bare Cu(111) as against amorphous TiO$_{2}$ with 4.1 × 10¹⁴ OH/cm², initial uptake of HfCl4 after the inhibitor (dimethylamino)trimethylsilane (100 Pa; a full layer wherever it stays), gas-phase precursor at a pressure of 10 Pa / transition-state theory on r²SCAN+rVV10 (no better than guessing on published processes) (remark: this method missed its lab check on sticking probabilities; first steps on ideal surfaces, not a film's selectivity; one patch of a glass that a learned potential made; the limits are for a further step that takes 1 s or no time; this approach missed its lab check on selectivity; uptake on TiO2 is rough) / lower limit of log10 of the uptake-rate ratio Cu(111)/TiO$_{2}$ at 150 °C 3.0 / lower limit of log10 of the uptake-rate ratio Cu(111)/TiO$_{2}$ at 250 °C 0.2 / lower limit of log10 of the uptake-rate ratio Cu(111)/TiO$_{2}$ at 350 °C -1.7 / upper bound on log10 of the uptake-rate ratio, Cu(111) to TiO$_{2}$, at 150 °C 6.0 / upper bound on log10 of the uptake-rate ratio, Cu(111) to TiO$_{2}$, at 250 °C 5.8 / upper bound on log10 of the uptake-rate ratio, Cu(111) to TiO$_{2}$, at 350 °C 5.5